PBE+D3(BJ) predicts that NbW2MoS8 (Pmm2, #25) ((010) biaxial strain, ε = +1%) has a near-Fermi-level density of states (DOS, window half-width ≈ 0.4 eV) of 0.236 states/eV per atom, an energy difference ΔE with respect to the unstrained lattice of 2.760 meV/atom and a mean in-plane stress σ∥ (positive = tensile) of 2.674 GPa. DFT (PBE) gives a sheet of TaMoSe4 (-1.5% uniaxial strain in its plane, at right angles to a shortest lattice vector) an E_vac − EF of 5.39 eV.